nitrogen substituting for oxygen in amorphous InGaZnO4, site: O, original bonds: O–Ga 1.83 Å, O–Ga 1.85 Å, O–Zn 1.96 Å by HSE06 (remark: a learned potential made the glass; not checked against measurements, and a related check on crystals missed; one site in one model) => ΔE_rxn of O vacancy filling (½N2 reference, charge 0 → -1, EF = EC, negative when favored) 0.11 eV, ΔE_rxn of O vacancy filling (½N2 reference, charge +2 → -1, EF = EC, negative when favored) 0.05 eV